Calculated properties

[PBEsol] InCrO2 (C2/m), +1.5% biaxial strain in the (010) plane, other dimensions held: magnetization M = 0.00 Bohr magnetons per atom
[PBEsol] epsilon-Cu3Sn (#59), +3% shear strain between [010] and [100]: calculated band gap E_g = 0.00 eV; vs experiment: unstrained Cu3Sn (phase not stated): band gap 0 eV (a metal, no gap)
[r2SCAN] Ga7As5Sb2 (#160): cell volume per atom = 24.5 A^3/atom
[HSE06+SOC] neptunium monosulfide (#225): magnetization M = 1.69 Bohr magnetons per atom
[HSE06+D3(BJ)] WSn3S4Te4 (#187), on the lattice of WMo3S4Te4: mean density of states in a window of roughly ±0.4 eV centred on E_F = 0.342 states/eV per atom
[r2SCAN] Al3In3N3P2As (#1), on the lattice of Al3Ga3N3P2As: average nearest-neighbor distance = 2.023 Å
[HSE06] intermetallic Ru2CuNiAl4 (#99): mean density of states in a window of roughly ±0.2 eV centred on E_F = 0.241 states/eV per atom, modulus of rigidity (Hill average) = 100.8 GPa, E_VRH = 253.5 GPa, elastic constant C11 = 293.3 GPa, elastic constant C12 = 131.0 GPa, elastic constant C13 = 101.6 GPa
[SCAN] vanadium zirconium niobium oxide (VZr2NbO8) (#35) (remark: doubtful: it includes the strain energy of another functional's geometry): heat of formation = -3.30 eV/atom